First-principles data

Task: estimate the r2SCAN+rVV10 result for C30H22Cl2CuN2O12 (P-1).
Answer: nearest neighbours (N–H) 1.02 Å, nearest neighbours (H–C) 1.08 Å, nearest neighbours (C–O) 1.26 Å, nearest neighbours (C–C) 1.37 Å, nearest neighbours (O–Cl) 1.44 Å and nearest neighbours (Cu–O) 1.95 Å

Q: What does r2SCAN give for Ge3Y2 (Immm)?
A: The bulk modulus is 80 GPa.

Q: What does r2SCAN give for PtSi2Zr6 (P-62m)?
A: The resistivity times mean free path along worst axis is 35.5 ×10⁻¹⁶ Ω m².

Q: What does r2SCAN give for Al3Ba2InZn4 (P-4m2)?
A: The quadrupole coupling size (In) is 138 MHz and the highest NQR line (In) is 23.0 MHz.